Within HSE06+D3(BJ), monoclinic Br4RbSTa (C2, monoclinic) is found to have a computed maximum bandgap in the neighbourhood of the Fermi energy of 2.983 eV and a computed energy of the lowest unoccupied state relative to the highest occupied state of 2.983 eV.
Within PET-MAD-S 1.6 (machine-learned potential), tetragonal Ga2HfMo2 (P4/mbm, tetragonal) is found to have a lowest zone-center optical phonon frequency (negative if imaginary) of 75.09 1/cm.
tetragonal GaInLi2S4 (I-4, tetragonal) was studied in PBEsol+D3, where its effective mass of electrons equals 0.31 m₀.
AuTlSb (Pna21) was studied in N12, where its density of states within about 0.4 eV of the Fermi energy equals 0.324 states/eV per atom.
Within r2SCAN, orthorhombic AgCeSi2 (Cmcm, orthorhombic) is found to have a density of states within about 0.2 eV of the Fermi energy of 1.026 states/eV per atom, a DOS spin polarization near E_F of 64.47 % and a largest local spin magnetic moment μ_spin of 0.719 μ_B.
Within r2SCAN, the (110) surface of Ti3FeRh2 (P4/mmm) (4.1 Å film) is found to have a work function of 4.25 eV.
Within r2SCAN, a (010) slab of orthorhombic Ag7Ga2Zn2 (Imm2, orthorhombic) (5.9 Å film) is found to have a work function of 4.23 eV.
Nb substituting for Hf in HfRh3Ge2 (P63/mmc) (1 in 6) was studied in r²SCAN+SOC, where its density of states within about 0.4 eV of the Fermi energy equals 0.330 states/eV per atom.
orthorhombic Al2As3In3Sb2 (Imm2, orthorhombic) was studied in r2SCAN, where its volume per atom equals 28.7 Å^3/atom.
Nb-site Hf in trigonal Ba3FeNb2O9 (P-3m1, trigonal) (1 in 6) was studied in HISS, where its total magnetic moment per cell equals 13 μ_B and its largest local spin magnetic moment μ_spin equals 3.844 μ_B.
O-site F (6-fold site) in tetragonal double perovskite barium holmium tantalate (16.7% F) was studied in r2SCAN, where its computed energy of the lowest unoccupied state relative to the highest occupied state equals 0.000 eV.
Within MACE-MPA-0 (machine-learned potential), Mn-site Cr in Heusler GaIr2Mn (1 in 8) is found to have a substitutional energy of 0.46 eV.